Within rev-vdW-DF2, the band of the bend of CH bonded to two C and Hf (the 6th highest in wavenumber of 6 such; 3 modes per cell) at the reacting site after the step O-H* + HfCp(NMe2)3 → O-Hf(C5H5)(NMe2)2* + HNMe2 on (101) surface of α-cristobalite SiO₂ with 4.9 Q³ silanols/nm² (in-plane cell area of 1.6 nm²) (remark: such values missed their lab check in r2SCAN+rVV10; the product may have lower forms) is found to have a harmonic vibrational frequency (intensity-weighted average) of 792 cm-1. Within DFT-PBEsol, the band of the As-H stretch of AsH2 bonded to Si (the higher in wavenumber of 2 such; one mode per cell) at the reacting site after the step AsH3(g) → AsH2* + H* (at neighbouring atoms of two dimers in one row (bare Si and bare Ge)) on (2×1) reconstruction of clean Si(001) (in-plane cell area of 2.4 nm²) (remark: the product may have lower forms) is found to have a harmonic frequency of 2064 cm-1.